DFT results

HSE run on VCo3Te4 (space group P-43m) finished: G_H = 14.98 GPa, VRH-averaged elastic modulus E = 40.54 GPa, single-crystal elastic constant C11 = 67.31 GPa, single-crystal elastic constant C12 = 35.16 GPa, single-crystal elastic constant C44 = 14.30 GPa, Hill-averaged Poisson ratio = 0.353